Calculated properties

| Formula | Symmetry | Case | Method | Remark | Result | lab value |
|---|---|---|---|---|---|---|
| AgGaTe$_{2}$ | I$\bar{4}$2d, no. 122 | - | MS1 | - | calculated maximum gap around the Fermi energy 0.442 eV; calculated E$_{gap}$ (HOMO-LUMO) 0.442 eV | band gap 1.32 eV (chalcopyrite, 298 K, direct) |
| (010)-oriented RaCoN$_{3}$ surface | C2/m, no. 12 | 4.5 Å thick | r2SCAN | - | ionization potential 2.42 eV | - |
| TiTaC$_{2}$ | R$\bar{3}$m, no. 166 | - | HSE06 | - | DOS near E$_{F}$ (about ±0.4 eV) 0.212 states/eV per atom | - |
| Li3SrTa4O12 | Im-3 | Zn substituting for Li, 1 in 6 | WC | doubtful: it includes the strain energy of another functional's geometry | ΔE$_{sub}$ 3.10 eV | - |